Relaxed structures from a DFT study of a Ge vacancy near the interface of SiO2 on relaxed Si0.25Ge0.75(001)

They can include metastable forms and reference structures, such as a clean host or a free molecule. Learned potentials proposed many of the starting structures, and made any amorphous part.

A periodic cell (Ge139H8O144Si132, charge +1, net moment 1 μB), relaxed in HSE06:
423
Lattice="11.2212 11.2212 0 -11.2212 11.2212 0 0.0683 0.5976 30.4881" pbc="T T T"
O -0.67 5.636 0.136
O -0.579 16.772 0.086
Ge 1.681 7.456 0.424
O 5.401 9.301 0.44
O -7.662 11.234 0.442
O -0.086 11.525 0.358
O -5.927 9.355 0.523
O 3.594 11.106 0.453
Ge -4.526 12.405 0.507
Ge 6.67 12.418 0.491
Ge 1.689 18.692 0.491
O -0.091 0.648 0.64
Si -4.59 6.392 0.704
Si -6.368 16.055 0.677
Si 4.757 16.05 0.709
Si -4.491 17.617 0.707
Si -1.137 10.358 0.814
Si 0.977 12.688 0.797
Si 10.146 10.572 0.881
Si -1.549 15.727 0.859
Si -1.583 4.584 0.97
Si 1.026 1.787 1.052
Si -5.364 8.378 1.711
Si 5.924 8.384 1.691
Ge 2.977 5.85 1.77
Si 2.759 11.578 1.811
Si -8.437 11.676 1.847
Ge 0.097 8.616 1.934
Ge -5.483 14.199 1.925
Ge 5.644 14.166 1.917
Ge 2.883 17.049 1.871
Ge 0.124 19.959 1.932
Ge -2.868 11.402 2.026
Ge 8.331 11.484 2.053
Ge -0.16 14.252 2.085
Ge -3.001 5.805 2.338
Ge -2.852 17.003 2.297
Ge -0.103 3.407 2.497
Ge 4.323 7.257 3.248
Ge -6.934 7.263 3.281
Ge -4.128 9.777 3.299
Ge 7.064 9.843 3.314
Ge 1.583 9.991 3.287
Ge -9.615 10.075 3.314
Ge -6.965 12.848 3.315
Ge 4.15 12.827 3.316
Ge 1.45 15.624 3.32
Ge -1.36 7.229 3.391
Ge -1.332 18.553 3.392
Ge -1.526 1.694 3.537
Ge -1.496 12.812 3.499
Ge -4.136 15.434 3.57
Ge 6.988 15.402 3.587
Ge -0.047 5.41 4.474
Ge 0.012 0.155 4.716
Ge 5.611 5.753 4.749
Si -8.304 8.637 4.737
Si 2.895 8.552 4.702
Ge -5.567 11.276 4.704
Ge 0.051 11.338 4.719
Ge 5.54 11.273 4.665
Ge 0.037 17.03 4.748
Si -2.723 8.569 4.834
Si 8.48 8.623 4.816
Si 2.815 14.224 4.753
Ge 5.545 16.963 4.783
Si -8.189 14.019 4.979
Si 8.345 14.118 5.034
Si -2.746 14.161 4.981
Ge 1.452 6.988 5.909
Ge -4.168 7.145 6.134
Si -1.34 9.948 6.138
Si 4.193 9.92 6.128
Si -6.976 9.97 6.143
Ge 1.433 12.798 6.12
Ge -4.147 18.39 6.134
Ge 1.477 18.454 6.112
Ge 1.388 1.566 6.164
Si -1.417 4.318 6.177
Si 4.231 4.397 6.182
Si 9.853 9.99 6.157
Ge -4.175 12.694 6.181
Ge 6.919 12.651 6.203
Si -1.339 15.614 6.184
Si 4.158 15.58 6.166
Ge 0.037 8.456 7.433
Ge 2.805 5.742 7.542
Ge -5.582 8.582 7.539
Ge 5.625 8.583 7.522
Ge 2.837 11.344 7.524
Ge 0.019 19.817 7.547
Ge -0.002 2.982 7.584
Ge -2.77 5.744 7.566
Ge -8.346 11.35 7.566
Ge -2.717 11.312 7.575
Ge 8.448 11.331 7.574
Ge -5.597 14.137 7.555
Ge 0.037 14.201 7.554
Ge 5.551 14.164 7.554
Ge -2.75 16.982 7.565
Ge 2.814 16.992 7.557
Ge 4.21 7.185 8.947
Ge 1.446 9.883 8.918
Ge 1.436 4.34 8.999
Ge -1.388 7.171 8.975
Ge -4.155 9.941 8.983
Ge 7.046 9.932 8.99
Ge -7.015 12.799 9.016
Ge -1.368 12.79 8.977
Ge 4.178 12.774 9.008
Ge 9.82 12.778 8.994
Ge 7.041 15.522 8.968
Ge -4.154 15.555 8.978
Ge 1.44 15.573 8.997
Ge -1.392 18.417 9
Ge 4.219 18.409 8.968
Ge 1.439 21.176 9.003
Ge -0.005 5.729 10.394
Si -2.782 8.567 10.379
Si 2.848 8.56 10.374
Ge 0.032 11.321 10.36
Ge -5.566 11.365 10.397
Ge 5.636 11.366 10.392
Si -8.384 14.204 10.407
Si -2.748 14.17 10.377
Si 2.831 14.198 10.398
Si 8.459 14.175 10.386
Ge -5.623 16.962 10.356
Ge -0.005 16.954 10.392
Ge 5.611 16.96 10.362
Si -2.798 19.795 10.394
Si 2.857 19.793 10.391
Ge 0.018 22.589 10.413
Si -1.412 9.947 11.717
Si 4.233 9.946 11.732
Si -6.981 9.955 11.74
Si -1.422 21.171 11.733
Si -1.403 4.318 11.765
Ge 1.451 7.14 11.752
Ge -4.193 7.166 11.756
Ge -9.769 12.82 11.8
Ge -4.136 12.814 11.789
Ge 1.451 12.793 11.773
Ge 7.075 12.802 11.789
Si -1.402 15.543 11.764
Si -7.01 15.582 11.759
Si 4.21 15.574 11.752
Ge -4.205 18.387 11.762
Ge 1.446 18.365 11.757
Ge -2.795 5.715 13.136
Ge -0.04 8.537 13.078
Ge -8.31 11.375 13.141
Ge 2.91 11.368 13.135
Ge -2.804 16.931 13.135
Ge -0.047 19.759 13.086
Ge 0.013 3.004 13.218
Ge 2.827 5.705 13.206
Ge -5.635 8.566 13.179
Ge 5.574 8.564 13.182
Ge -2.729 11.349 13.171
Ge 8.484 11.351 13.184
Ge 0.011 14.205 13.197
Ge -5.567 14.272 13.158
Ge 5.652 14.269 13.154
Ge 2.83 16.924 13.196
Ge 1.396 9.948 14.408
Ge 1.393 21.173 14.409
Ge -1.387 7.086 14.543
Ge -1.398 18.302 14.546
Ge 4.128 7.189 14.637
Ge -4.133 9.912 14.568
Ge 7.083 9.903 14.573
Ge -6.883 12.818 14.569
Ge -1.382 12.808 14.63
Ge 4.339 12.813 14.565
Ge 9.84 12.811 14.635
Ge 4.13 18.41 14.627
Ge 1.444 4.336 14.725
Ge 1.443 15.546 14.707
Ge -4.223 15.677 14.681
Ge 6.999 15.675 14.671
Si -2.712 8.522 15.926
Si 2.651 8.598 15.924
Ge 0.097 11.337 15.937
Si -2.721 19.734 15.939
Si 2.653 19.819 15.916
Ge 0.097 22.561 15.943
Ge -5.463 11.363 15.988
Ge 5.762 11.36 15.989
Si -8.329 14.089 16.032
Si 2.891 14.085 16.024
Si -2.795 14.232 15.982
Si 8.428 14.24 15.982
Ge 0.009 5.814 16.131
Ge 5.569 5.928 16.142
Ge 0.007 17.024 16.118
Ge 5.569 17.143 16.129
Ge -7.452 10.373 17.024
Ge 3.774 10.372 17.028
Si -0.911 9.514 17.1
Si -9.169 12.088 17.12
Si 2.053 12.084 17.113
Si -0.914 20.732 17.098
Si 0.818 19.046 17.243
Si 0.819 7.831 17.261
Si -4.011 12.777 17.34
Si 7.222 12.776 17.336
Si -4.161 7.389 17.423
Si -6.952 15.517 17.366
Si 4.271 15.511 17.357
Ge -1.315 4.201 17.487
Si 7.064 7.379 17.457
Ge -1.308 15.408 17.482
H -0.285 14.362 17.948
H -0.293 3.158 17.962
O -2.807 12.14 18.287
O 8.442 12.157 18.278
O -3.459 6.28 18.369
O -3.467 17.464 18.381
O 3.304 5.087 18.473
O -4.732 8.546 18.451
O 6.52 8.522 18.515
H -7.251 10.012 18.493
H 3.977 10.012 18.497
Si -5.68 13.895 18.536
Si 5.544 13.888 18.523
O 3.313 16.294 18.476
O -1.33 9.962 18.63
O -1.338 21.177 18.628
O 1.863 12.046 18.769
O -9.357 12.053 18.777
O 1.01 7.707 18.908
O 1.009 18.92 18.89
O -6.855 12.826 18.958
O 4.366 12.824 18.951
Si -2.337 5.5 19.225
Si -2.329 16.696 19.228
Si -2.214 11.095 19.371
Si 9.02 11.106 19.367
O 0.907 16.433 19.613
O 0.917 5.226 19.652
Si -8.284 12.824 19.716
Si 2.937 12.814 19.708
Si 2.4 15.854 19.741
Si 2.412 4.646 19.751
O -1.267 6.59 19.786
O 2.305 14.275 19.848
O -1.269 17.802 19.776
O 2.312 3.066 19.85
Si -4.569 9.165 19.942
O -5.04 14.429 19.922
O 6.189 14.431 19.901
Si 0.332 6.699 19.98
Si 6.676 9.187 19.988
O -3.513 10.38 20.022
O 7.703 10.427 20.019
Si 0.333 17.907 19.957
O -3.083 4.829 20.502
O -6.008 9.707 20.48
O 5.22 9.703 20.507
O -1.26 11.846 20.463
O 9.989 11.835 20.462
O -3.057 16.015 20.511
O -4.076 8.017 20.988
Si -4.514 15.494 20.994
Si 6.684 15.512 20.971
O 5.577 16.686 21.033
O 3.032 5.162 21.134
O 7.208 8.106 21.085
O 2.99 16.377 21.136
O -5.594 16.692 21.076
O -8.028 12.24 21.182
O 3.194 12.226 21.172
O 4.009 7.54 21.348
O 3.963 18.769 21.274
O 0.676 7.137 21.49
O 0.695 18.336 21.464
Si 4.256 5.996 21.734
Si -6.791 9.023 21.733
Si 4.217 17.233 21.697
Si 4.439 9.036 21.77
Si -0.662 11.491 21.938
Si 10.574 11.477 21.942
O -8.071 9.869 22.214
O 3.13 9.861 22.208
O -1.14 9.971 22.165
O -10.26 11.486 22.194
O 0.948 11.498 22.172
O -1.138 21.183 22.177
Si -8.652 11.379 22.385
Si 2.553 11.373 22.371
O -4.401 14.723 22.392
O 6.803 14.744 22.369
Si -4.277 8.007 22.596
Si 6.968 8.114 22.69
O -5.666 8.811 22.906
O 5.555 8.889 22.961
O -1.328 12.481 23.021
O 9.896 12.464 23.02
Si 0.505 18.087 23.044
Si 0.513 6.897 23.076
O -4.323 6.497 23.152
O -4.298 17.813 23.211
O 4.218 5.788 23.337
O -3.053 8.684 23.348
O 4.204 17.083 23.305
O -0.205 5.49 23.402
O -0.174 16.659 23.367
O 8.148 8.836 23.493
Si -1.538 9.152 23.483
Si -1.506 20.391 23.523
O -0.449 8.009 23.714
O -0.533 19.14 23.651
O 1.936 6.967 23.821
O -8.114 11.91 23.817
O 3.078 11.902 23.807
O 1.909 18.222 23.823
Si -4.663 14.312 23.925
Si 6.541 14.299 23.889
O -6.051 13.521 24.122
O 5.165 13.483 24.057
O -1.391 3.462 24.343
Si -1.911 13.19 24.349
O 7.685 13.244 24.299
Si 9.291 13.186 24.326
O -3.52 13.257 24.345
O -1.37 14.684 24.392
Si 3.211 6.271 24.51
Si 3.203 17.54 24.494
Si -1.067 16.222 24.642
Si -1.099 4.994 24.651
Si -4.05 5.942 24.651
Si -4.019 17.195 24.683
O -2.453 5.851 24.842
O -1.551 10.072 24.772
O -4.63 15.694 24.786
O 6.561 15.663 24.782
O -2.419 17.084 24.841
O -1.254 21.275 24.813
Si -7.146 12.628 24.903
Si 4.071 12.619 24.867
O 2.821 16.233 25.346
O 2.792 4.992 25.392
O 3.947 7.36 25.443
O 3.929 18.612 25.458
O -4.697 7.011 25.695
O -1.448 12.443 25.706
O 9.711 12.448 25.701
O 3.193 13.663 25.721
O 6.55 7.015 25.754
O -8.06 13.638 25.77
O 4.756 11.583 25.927
O -0.274 5.115 26.027
Si -1.014 10.919 25.99
Si 10.298 10.991 26.042
O -6.445 11.592 25.954
O -0.214 16.4 25.996
O 0.6 10.808 26.106
O 0.678 22.321 26.249
Si -6.025 7.601 26.443
Si 3.238 15.108 26.413
Si 3.226 3.868 26.458
Si 5.188 7.596 26.451
O -6 9.166 26.885
O 5.18 9.163 26.877
O -6.525 15.399 27.052
O 4.677 15.416 27.074
Si -6.684 10.604 27.23
Si 4.495 10.604 27.205
O -1.66 10.309 27.343
O 9.657 10.325 27.372
O -8.285 10.48 27.418
O 2.887 10.5 27.377
Si 1.399 11.077 27.49
Si -0.5 5.047 27.612
Si -9.722 11.145 27.64
O 2.211 15.101 27.637
Si -0.454 16.393 27.581
O 2.259 3.881 27.733
O 5.002 6.706 27.792
O 1.27 12.652 27.788
O 5.053 17.93 27.788
O -1.958 16.892 27.928
O -2.007 5.523 27.981
O -0.231 3.539 28.177
O -9.715 12.652 28.194
O -0.245 14.892 28.189
Si -5.94 16.379 28.185
Si 5.246 16.381 28.23
O 0.577 17.473 28.226
O 0.555 6.077 28.292
O -4.368 16.017 28.282
Si 1.181 14.136 28.39
O 6.791 15.937 28.429
Si 1.241 2.968 28.569
O 5.041 11.18 28.64
Si -0.931 9.767 28.674
O 0.619 10.267 28.657
O -6.152 11.186 28.672
O 0.704 21.463 28.721
O -0.877 8.168 28.827
Si -0.873 21.073 28.751
Si -3.118 16.701 29.027
O -0.919 19.49 29.032
Si -3.141 5.395 29.119
Si 0.16 7.096 29.487
Si 0.181 18.378 29.515
O -6.618 16.141 29.632
O 4.476 16.21 29.643
H 7.439 13.563 29.741
O -3.66 18.09 29.709
O -3.682 6.811 29.752
H -3.769 13.559 29.753
O -1.735 10.381 29.927
O 9.619 10.667 29.933
O 1.575 14.049 29.947
O 1.491 3.158 30.157
O -2.529 15.741 30.214
O -2.502 4.484 30.323
Si 5.109 11.343 30.273
Si -6.141 11.386 30.303
H 2.707 9.118 30.374
H 2.793 20.278 30.447

A periodic cell (Ge139H8O144Si132), relaxed in HSE06:
423
Lattice="11.2212 11.2212 0 -11.2212 11.2212 0 0.0683 0.5976 30.4881" pbc="T T T"
O -0.819 5.605 0.149
O -0.561 16.738 0.098
H 2.892 7.878 0.354
O 5.388 9.27 0.447
O -7.635 11.296 0.398
O -0.06 11.466 0.391
O -5.968 9.36 0.528
O 3.571 11.062 0.456
Ge -4.418 12.331 0.465
Ge 6.639 12.402 0.489
Ge 1.688 18.696 0.496
O -0.098 0.658 0.662
Si -4.624 6.397 0.705
Si 4.735 16.049 0.706
Ge 1.706 6.997 0.797
Si -1.072 10.263 0.845
Si 0.981 12.657 0.803
Si -6.347 15.988 0.792
Si -4.51 17.595 0.762
Si 10.139 10.58 0.881
Si -1.545 15.716 0.885
Si -1.686 4.539 1.008
Si 1.009 1.809 1.07
Si -5.386 8.383 1.71
Si 5.88 8.351 1.714
Si 2.754 11.545 1.822
Si -8.395 11.736 1.818
Ge -5.351 14.119 1.879
Ge 5.619 14.159 1.913
Ge 2.871 17.048 1.877
Ge 0.138 19.983 1.932
Ge 0.136 8.507 1.998
Ge -2.814 11.325 2.036
Ge 8.296 11.461 2.042
Ge -0.156 14.228 2.086
Ge 3.026 5.357 2.29
Ge -2.828 17.013 2.317
Ge -3.063 5.811 2.36
Ge -0.187 3.397 2.505
Ge 4.338 7.199 3.294
Ge -6.95 7.268 3.283
Ge -4.161 9.784 3.311
Ge 7.041 9.823 3.317
Ge 1.595 9.954 3.311
Ge -9.598 10.128 3.286
Ge 4.14 12.812 3.318
Ge -6.914 12.895 3.284
Ge 1.444 15.616 3.321
Ge -1.42 7.225 3.43
Ge -1.311 18.574 3.393
Ge -1.581 1.671 3.53
Ge -1.484 12.786 3.502
Ge -4.107 15.432 3.578
Ge 6.942 15.4 3.602
Si 2.977 3.303 4.454
Ge -0.123 5.403 4.47
Ge 0.053 0.241 4.697
Si 2.904 8.52 4.725
Si -8.307 8.676 4.72
Ge -5.586 11.322 4.676
Ge 0.057 11.317 4.725
Ge 5.534 11.267 4.672
Ge 0.047 17.039 4.748
Ge 5.702 5.8 4.799
Si -2.765 8.582 4.85
Si 8.523 8.67 4.813
Si 2.808 14.217 4.755
Ge 5.515 16.97 4.797
Si 8.316 14.119 5.034
Si -2.725 14.153 4.982
Ge 1.491 1.821 5.917
Ge 1.426 6.969 5.899
Si 4.264 4.415 6.11
Ge -4.207 7.163 6.147
Si -1.354 9.947 6.143
Si 4.196 9.909 6.136
Si -6.985 10.02 6.122
Si 9.9 10.052 6.138
Ge 1.434 12.788 6.122
Ge 1.483 18.481 6.099
Si -1.463 4.334 6.187
Ge -4.174 12.702 6.175
Ge 6.904 12.653 6.21
Si -1.323 15.617 6.183
Si 4.138 15.582 6.175
Ge -4.067 18.434 6.155
Ge 0.028 8.452 7.426
Ge -8.374 11.504 7.423
Ge 0.034 3.007 7.503
Ge 2.834 5.741 7.495
Ge -5.612 8.623 7.53
Ge 5.651 8.592 7.523
Ge 2.841 11.339 7.527
Ge -5.599 14.184 7.508
Ge 0.036 19.856 7.533
Ge -2.803 5.764 7.569
Ge -2.722 11.326 7.569
Ge 8.463 11.352 7.564
Ge 0.047 14.204 7.554
Ge 5.54 14.171 7.558
Ge -2.712 16.996 7.577
Ge 2.806 17.013 7.556
Ge -1.365 1.591 8.949
Ge 4.215 7.189 8.924
Ge 1.44 9.882 8.912
Ge -9.751 10.051 8.92
Ge 1.446 4.359 8.96
Ge -7.009 7.215 8.961
Ge -1.399 7.178 8.972
Ge -4.16 9.955 8.977
Ge 7.065 9.95 8.985
Ge -7.01 12.834 8.967
Ge -1.37 12.799 8.973
Ge 4.174 12.778 9.011
Ge 7.027 15.537 8.97
Ge -4.151 15.565 8.953
Ge 1.442 15.586 8.996
Ge -1.362 18.444 8.997
Si -8.369 8.633 10.348
Ge -5.614 16.973 10.338
Si -2.743 2.972 10.359
Ge 0.005 5.737 10.37
Si -2.787 8.581 10.372
Si 2.857 8.566 10.359
Ge 0.032 11.33 10.352
Ge -5.578 11.396 10.366
Ge 5.646 11.377 10.386
Si -8.378 14.225 10.376
Si -2.746 14.193 10.364
Si 2.832 14.209 10.398
Ge 0.007 16.975 10.394
Ge 5.602 16.982 10.357
Si -2.784 19.81 10.388
Ge 0.03 22.615 10.382
Ge 1.455 7.149 11.736
Si -6.977 9.982 11.722
Si -1.413 9.957 11.709
Si 4.239 9.954 11.72
Si -7.007 15.596 11.741
Si 4.21 15.591 11.746
Ge -4.201 18.399 11.748
Ge 1.458 18.408 11.731
Si -1.405 21.194 11.713
Si -1.393 4.334 11.75
Ge -4.193 7.18 11.752
Ge -9.759 12.841 11.778
Ge -4.139 12.83 11.768
Ge 1.45 12.801 11.767
Ge 7.093 12.819 11.769
Si -1.398 15.559 11.755
Ge -2.788 5.729 13.125
Ge -0.036 8.546 13.065
Ge -8.308 11.393 13.129
Ge 2.914 11.374 13.125
Ge -5.567 14.286 13.144
Ge 5.663 14.283 13.137
Ge -2.801 16.945 13.127
Ge -0.042 19.779 13.074
Ge 0.02 3.017 13.204
Ge 2.831 5.717 13.192
Ge -5.636 8.588 13.166
Ge 5.58 8.574 13.173
Ge -2.732 11.365 13.155
Ge 8.495 11.366 13.169
Ge 0.012 14.219 13.189
Ge 2.832 16.954 13.179
Ge 1.4 9.953 14.401
Ge 1.399 21.188 14.401
Ge -1.382 7.1 14.537
Ge 4.348 12.824 14.547
Ge -1.395 18.32 14.534
Ge 4.131 7.199 14.629
Ge -4.13 9.929 14.559
Ge 7.093 9.915 14.56
Ge -6.879 12.833 14.561
Ge -1.382 12.817 14.618
Ge 9.848 12.824 14.623
Ge 4.135 18.428 14.618
Ge 1.449 4.349 14.715
Ge 1.447 15.566 14.689
Ge -4.221 15.686 14.67
Ge 7.008 15.685 14.658
Si -2.708 8.539 15.92
Si 2.654 8.604 15.922
Ge 0.1 11.346 15.927
Si -2.718 19.747 15.936
Si 2.655 19.831 15.911
Ge 0.1 22.572 15.936
Ge -5.458 11.377 15.984
Ge 5.771 11.373 15.974
Si -8.327 14.101 16.025
Si 2.895 14.097 16.003
Si -2.794 14.237 15.973
Si 8.433 14.249 15.972
Ge 0.013 5.828 16.125
Ge 5.572 5.936 16.134
Ge 0.009 17.038 16.106
Ge 5.576 17.153 16.115
Ge -7.448 10.386 17.018
Ge 3.783 10.383 17.012
Si -0.906 9.527 17.102
Si -9.167 12.099 17.113
Si 2.059 12.093 17.097
Si -0.911 20.745 17.095
Si 0.819 19.057 17.242
Si 0.822 7.84 17.268
Si -4.004 12.787 17.344
Si 7.227 12.784 17.328
Si 4.277 15.516 17.337
Si -4.158 7.4 17.411
Si -6.946 15.524 17.359
Ge -1.313 4.211 17.477
Si 7.065 7.386 17.454
Ge -1.304 15.415 17.463
H -0.281 14.37 17.931
H -0.293 3.168 17.958
O -2.809 12.156 18.309
O 8.441 12.166 18.281
O -3.45 6.299 18.363
O -4.738 8.552 18.443
O -3.468 17.465 18.373
O 3.316 5.095 18.472
O 6.524 8.518 18.526
H -7.251 10.026 18.487
H 3.986 10.03 18.484
Si -5.68 13.901 18.535
Si 5.544 13.894 18.51
O 3.321 16.296 18.462
O -1.323 9.982 18.633
O -1.334 21.189 18.628
O 1.87 12.046 18.756
O -9.356 12.062 18.772
O 1.01 7.708 18.919
O 4.373 12.825 18.945
O 1.006 18.922 18.891
O -6.849 12.823 18.951
Si -2.336 5.506 19.216
Si -2.329 16.691 19.213
Si -2.215 11.101 19.382
Si 9.019 11.113 19.367
O 0.925 5.22 19.641
O 0.908 16.424 19.579
Si 2.423 4.649 19.747
Si -8.277 12.824 19.71
Si 2.942 12.812 19.698
Si 2.402 15.851 19.718
O -1.263 6.585 19.792
O 2.31 14.273 19.834
O -1.27 17.794 19.769
O 2.329 3.07 19.851
Si -4.574 9.164 19.936
O -5.061 14.433 19.933
O 6.175 14.448 19.89
Si 0.332 17.893 19.944
Si 0.337 6.688 19.983
Si 6.676 9.19 19.995
O -3.512 10.372 20.025
O 7.703 10.431 20.019
O -3.091 4.838 20.491
O -6.011 9.709 20.478
O 5.219 9.707 20.51
O -1.273 11.84 20.495
O 9.982 11.841 20.469
O -3.059 16.008 20.498
O -4.09 8.009 20.978
Si -4.511 15.493 20.997
Si 6.676 15.525 20.961
O 5.57 16.7 21.033
O 3.039 5.167 21.131
O 7.207 8.121 21.105
O 2.983 16.376 21.117
O -5.585 16.695 21.099
O -8.027 12.238 21.177
O 3.192 12.229 21.166
O 3.944 18.774 21.257
O 4.013 7.543 21.356
O 0.68 7.093 21.504
O 0.699 18.282 21.46
Si 4.258 5.998 21.743
Si -6.8 9.022 21.725
Si 4.201 17.24 21.684
Si 4.433 9.042 21.772
Si 10.571 11.479 21.945
Si -0.663 11.482 21.964
O -8.075 9.871 22.213
O -1.103 9.95 22.187
O 3.119 9.864 22.2
O -10.262 11.49 22.188
O 0.948 11.52 22.185
O -1.135 21.182 22.178
Si -8.654 11.382 22.382
Si 2.553 11.38 22.371
O -4.375 14.721 22.395
O 6.798 14.753 22.357
Si -4.285 8.003 22.587
Si 6.96 8.138 22.71
O -5.68 8.796 22.899
O 5.542 8.906 22.971
O 9.901 12.465 23.029
Si 0.479 18.039 23.037
Si 0.509 6.854 23.089
O -1.345 12.441 23.067
O -4.313 6.496 23.151
O -4.301 17.838 23.234
O 4.209 5.788 23.344
O -3.068 8.705 23.326
O 4.179 17.094 23.292
O -0.189 5.44 23.436
O -0.174 16.602 23.382
O 8.13 8.883 23.512
Si -1.54 9.122 23.487
Si -1.509 20.376 23.515
O -0.609 19.07 23.59
O -0.486 7.947 23.705
O 1.926 6.956 23.844
O -8.125 11.916 23.816
O 3.091 11.896 23.807
O 1.871 18.215 23.833
Si -4.668 14.31 23.923
Si 6.535 14.304 23.875
O 5.158 13.493 24.042
O -6.05 13.503 24.095
O 7.679 13.248 24.278
Si 9.281 13.168 24.341
O -1.378 3.432 24.426
Si -1.918 13.149 24.401
O -3.522 13.271 24.375
Si 3.209 6.264 24.526
O -1.323 14.623 24.47
Si 3.179 17.536 24.488
Si -1.093 4.976 24.694
Si -4.05 5.937 24.651
Si -1.069 16.18 24.664
Si -4.035 17.183 24.692
O -2.455 5.832 24.848
O -1.544 10.004 24.8
O -4.678 15.694 24.781
O 6.553 15.662 24.774
O -2.439 17.02 24.828
O -1.166 21.216 24.812
Si -7.141 12.624 24.897
Si 4.082 12.62 24.867
O 2.804 16.221 25.33
O 2.797 4.984 25.408
O 3.912 18.605 25.45
O 3.953 7.35 25.456
O -4.707 7.004 25.689
O 9.654 12.379 25.699
O 3.195 13.656 25.723
O -1.502 12.363 25.753
O -8.031 13.639 25.779
O -4.668 18.218 25.78
O -6.44 11.581 25.938
O 4.795 11.597 25.922
Si -1.011 10.851 26.02
Si 10.303 10.952 26.047
O -0.239 16.417 26.02
O -0.28 5.138 26.073
O 0.607 10.791 26.102
O -10.548 11.128 26.269
Si -6.039 7.596 26.433
Si 3.223 15.106 26.409
Si 3.215 3.862 26.485
Si 5.191 7.591 26.469
O -6.003 9.161 26.865
O 5.196 9.166 26.862
O -6.57 15.416 27.137
O 4.661 15.424 27.064
Si -6.68 10.6 27.221
Si 4.518 10.61 27.195
O 2.909 10.527 27.329
O -1.595 10.194 27.378
O 9.661 10.267 27.365
O -8.281 10.478 27.411
Si 1.422 11.094 27.471
O 2.198 15.108 27.635
Si -0.491 16.396 27.604
O 2.204 3.839 27.719
Si -0.515 5.003 27.657
Si -9.721 11.128 27.658
O 1.263 12.671 27.738
O 4.994 6.725 27.821
O 5.029 17.934 27.781
O -2.013 5.504 28.02
O -2.006 16.866 27.952
O -0.279 3.466 28.159
O -0.258 14.894 28.202
Si 5.226 16.386 28.226
O 0.541 17.485 28.231
O -9.717 12.616 28.255
Si -5.991 16.405 28.27
O 0.577 5.947 28.399
Si 1.17 14.136 28.385
O 6.771 15.947 28.407
O -4.428 15.999 28.374
Si 1.203 2.937 28.584
O 5.043 11.161 28.645
Si -0.821 9.709 28.711
O 0.693 10.299 28.674
O -6.134 11.177 28.655
O 0.709 21.407 28.707
Si -0.876 21.05 28.761
O -0.655 8.128 28.887
Si -3.172 5.387 29.136
Si -3.152 16.684 29.075
O -0.95 19.477 29.085
Si 0.172 18.372 29.54
Si 0.228 6.966 29.61
O 4.456 16.211 29.637
H -3.645 13.45 29.703
H 7.391 13.533 29.724
O -6.697 16.232 29.715
O -3.708 6.809 29.756
O -3.693 18.074 29.753
O 9.634 10.694 29.915
O 1.564 14.007 29.937
O -1.664 10.294 29.952
O 1.441 3.183 30.163
O -2.535 15.729 30.248
Si 5.093 11.312 30.284
Si -6.121 11.392 30.288
O -2.602 4.446 30.351
H 2.799 20.261 30.43
